## CoPt₂(001) surface (I4₁/amd, tetragonal), 22.9 Å thick
DFT-PBEsol results
workfunction: 5.38 eV

## CoPdNi₂(100) surface (I-4m2, tetragonal), 8.9 Å thick
DFT-PBEsol results
workfunction: 4.97 eV

## TiNb2Ru3 (P-3m1), (11-20) surface, 8.8 Å film
r²SCAN+D3(BJ) results
workfunction: 4.48 eV

## PdAu8, (110) film, about 12 Å thick ({100} on the underlying cubic axes), with Pt for the outermost Au
DFT-PBEsol results
workfunction: 5.89 eV